Bi1 In1 S3 Se2 Sn2 (Cm)
functional: PBEsol
optical transition energy (median): 1.823 eV

Co1 Sn1 Te1 (P2₁/c)
functional: r2SCAN
optical transition energy (median): 2.100 eV

Ge2 Li2 S3 (C2/m), same cell size and shape as Li₂Ge₂Se₃
functional: PBEsol
optical transition energy (median): 3.182 eV

Nb2 O6 Pb1 (Pmma), same cell size and shape as BaNb₂O₆
functional: r2SCAN
optical transition energy (median): 5.764 eV

Ag2 Li2 S4 Ti1 (I4̄2m)
functional: r2SCAN-L
optical transition energy (median): 4.319 eV

cubic Ag₃PO₄, ε_[001] = -1.6%, uniaxial
functional: PBEsol
optical transition energy (median): 6.475 eV
E_strain: 0.631 meV atom⁻¹
applied uniaxial stress (σ > 0 for tension): -0.893 GPa

Ag1 Ca2 Cu1 F2 S2 (P4̄m2)
functional: r2SCAN
optical transition energy (median): 6.283 eV

C1 S2 (Cmce)
functional: r2SCAN+rVV10
optical transition energy (median): 4.345 eV

Au1 F5 Si6 (Cmcm)
functional: r2SCAN+D3(BJ)
optical transition energy (median): 1.617 eV

Br8 Sn1 Sr2 (C2/m)
functional: HLE17
optical transition energy (median): 7.459 eV

Al4CO4 (Cmc21), +0.5% uniaxial strain along [100]
functional: r2SCAN
optical transition energy (median): 9.761 eV
E_strain: 0.209 meV atom⁻¹
applied uniaxial stress (σ > 0 for tension): 1.157 GPa

Cl3 H1 (P2₁/m)
functional: r2SCAN+D3(BJ)
optical transition energy (median): 11.14 eV

Bi1 In2 La1 Se4 (P2/m), under biaxial strain of +2.4% in the (010) plane
functional: LAK
optical transition energy (median): 3.403 eV
E_strain: 7.428 meV atom⁻¹
mean in-plane stress σ_∥ (positive = tensile): 1.468 GPa

Cd2 Se2 Te1 Zn1 (P3m1)
functional: HSE06+BSE
optical transition energy (median): 4.244 eV

tetragonal BaTiO3 (P4mm), +5.4% shear strain between [100] and [001]
functional: SCAN
optical transition energy (median): 7.207 eV
E_strain: 12.35 meV atom⁻¹
shearing stress: 5.843 GPa

As1 B2 In1 N1 P1 (Pm)
functional: PBEsol
optical transition energy (median): 4.911 eV

Ga6As3P2Sb (Cm)
functional: TASK
optical transition energy (median): 4.237 eV

Bi1 F3 (P6₃/mmc)
functional: HSE06+BSE
optical transition energy (median): 7.026 eV

F18 Ge1 Sn2 Sr3 (R32)
functional: PBEsol
optical transition energy (median): 13.17 eV

Cl1 O1 Sb1 (P4/nmm)
functional: r2SCAN+D4
optical transition energy (median): 6.011 eV

Pb2 S1 Sn2 Te3 (P4mm)
functional: v2-sregTM
optical transition energy (median): 2.032 eV

Al4 As3 Sb1 (I4̄2m)
functional: DD-PBE0
optical transition energy (median): 4.674 eV

Ge2 Li2 Se3 (C2/m)
functional: r2SCAN
optical transition energy (median): 3.088 eV

LaBiAl2O6 (P-3m1)
functional: PBEsol
optical transition energy (median): 7.492 eV